DFT results

amorphous form of InGaZnO₄, O atom (bonded to 1 In and 2 Ga; 3.74 Å from the defect) at interstitial H (charge +1; as a hydroxyl; nearest metals Zn at 2.2 Å, Zn at 2.4 Å, In at 2.5 Å, Ga at 2.7 Å and Ga at 2.8 Å)
functional: r²SCAN
remark: such values missed their lab check; a learned potential made the glass
electric quadrupole coupling constant C_Q of the O-17 nucleus: 4.40 MHz
quadrupole asymmetry parameter η: 0.06